DFT results

B2GP-PLYP-D3(BJ)//ωB97X-D3(BJ) run on gaseous NiCl2(thf), name: dichloro(tetrahydrofuran)nickel (remark: the singlet is spin-contaminated, so the true gap is probably about twice this) finished: singlet energy relative to the triplet (without ZPE) = 0.68 eV